First-principles data

MgRh2O6 (magnesium rhodium oxide) in P-31m by MS1 → cell volume per atom 10.7 Å^3/atom